UTl₂O₆ in Pbcn by r²SCAN+rVV10 → bulk elastic modulus 119 GPa